Simulation summary

AgAs2 [P2_1/c] (temperature: 600, carriers: electrons, doping: 19) was studied in r²SCAN, where its polar phonon's effective energy equals 11 meV and its longitudinal modulus, as AMSET was given it equals 86 GPa.

Ni2CaF6 [P-31m] was studied in r2SCAN+U (remark: the magnetic order is undecided), where its largest atomic moment equals 1.75 μB, its magnetisation equals 0.41 T and its lead of parallel spins over the best other order equals 0.0 meV per magnetic atom.

Within r²SCAN, Y2NS [R-3m] is found to have a shear modulus of 84 GPa and a Young's modulus of 207 GPa.

Within r²SCAN, Ti2ScN3 [P-3m1] is found to have a width of the hyperbolic range of photon energy of 0.20 eV, a chroma C* of 50, a lightness L* of 71, a redness a* of 20, a yellowness b* of 46 and a least plasma energy over polarisations of 3.81 eV.